[r2SCAN] SrRhOsO6 (space group P312): calculated VBM–CBM gap = 0.37 eV
[HSE06] MgSnF4 (space group P-1): calculated VBM–CBM gap = 4.67 eV
[HSE06] LiSr2InB4O10 (space group No. 14): calculated VBM–CBM gap = 5.86 eV
[HSE06] YAm6O12 (space group No. 148): calculated VBM–CBM gap = 0.00 eV
[r2SCAN] Fe3CoB4 (space group No. 6): calculated VBM–CBM gap = 0.00 eV
[HSE06] Fr3H2Cl (space group No. 164): calculated VBM–CBM gap = 3.30 eV
[HSE06] V2O2BrCl (space group No. 25): calculated VBM–CBM gap = 2.78 eV
[HSE06] LaZnInSe3 (space group No. 62): calculated VBM–CBM gap = 1.61 eV
[HSE06] LiGdPo2 (space group R-3m): calculated VBM–CBM gap = 1.23 eV
[HSE06] Zn2CrV3O8 (space group No. 148): calculated VBM–CBM gap = 2.73 eV
[HSE06] Fr2NaScBr6 (space group No. 225): calculated VBM–CBM gap = 4.55 eV
[HSE06] Hf3Cu4Ge4 (space group No. 71): calculated VBM–CBM gap = 0.00 eV
[HSE06] V3O4F2 (space group No. 31): calculated VBM–CBM gap = 1.27 eV
[HSE06] CaAgO2 (space group No. 67): calculated VBM–CBM gap = 0.00 eV
[r2SCAN+rVV10] Sb3TeAt7 (space group No. 156): calculated VBM–CBM gap = 1.14 eV
[HSE06] C6H6Cl2FeN2S2 (space group No. 15): calculated VBM–CBM gap = 3.00 eV